Nb6Bi2O in No. 115 by r2SCAN+rVV10 -> enthalpy of formation -0.40 eV/atom
Ba2BiAlTe2Se3 in Pnma by r2SCAN meta-GGA -> cell volume per atom 33.6 A^3/atom
Be2NOF5 in No. 19 by r2SCAN+rVV10 -> cell volume per atom 12.6 A^3/atom
PrPd4Te2 in P42/mnm by linear response in r2SCAN -> EPC constant λ 0.59
Ta4MoReN4 in No. 123 by r2SCAN meta-GGA -> cell volume per atom 11.6 A^3/atom
Y5ZnSe4(110) surface in No. 87 by r2SCAN meta-GGA -> WF 2.80 eV
UNi2Si2 in No. 139 by r2SCAN meta-GGA -> mass per unit volume 9.15 g/cm3, energy above the convex hull of competing phases -87 meV per atom, cohesive energy Ec 5.52 eV/atom, D(EF) 0.56 per eV per atom
BeZnSnGeAs4(112) surface in No. 82 by r2SCAN meta-GGA (remark: may be polar) -> surface energy γ 0.87 J m-2
Li2Ti3Pd2CuIn3(114) surface in No. 119 by r2SCAN meta-GGA (remark: may be polar) -> surface energy γ 1.57 J m-2
Sr2Ir in Fm-3m, (110) surface by r2SCAN meta-GGA -> WF 2.48 eV
tantalum dioxide (TaO2) in No. 141 by r2SCAN, from the Fermi surface -> mean plasma frequency 5.32 eV
La3InO6(221) surface in No. 36 by r2SCAN meta-GGA -> surface energy γ 0.93 J m-2
WO3 in Fd-3m by r2SCAN+U -> magnetization M 0.00 Bohr magnetons per atom
Ni3PdAs4 in P-3m1, spin-orbit: if heavy by phonons alone in r2SCAN, at 300 K -> ρph(300 K) 24.89 μΩ·cm, conduction-electron mean free path at 300 K calculated with r2SCAN plus any correction for spin-orbit interaction 4.5 nm
InSnTaO6(21-31) surface in No. 149 by r2SCAN meta-GGA -> surface energy γ 1.44 J m-2
Sb3AsO6 in P21 by r2SCAN+rVV10 with the gap of HSE06, with independent particles -> extinction coefficient κ of the film at a wavelength of 193 nm 1.22, film refractive index at 193 nm 2.40